| formula | case | theory | shortest center-to-ligand Rh-N distance [angstrom] | d$_{max}$(Rh-N), center to ligand [angstrom] | q(Rh) of the central atom, IAO [e] | Bader charge of the central Rh atom [e] |
|---|---|---|---|---|---|---|
| gaseous Rh(iPr-amd)3 | iPr-amd: N,N'-diisopropylacetamidinato | PBE0-D3(BJ) | 2.066 | 2.078 | 0.97 | 1.21 |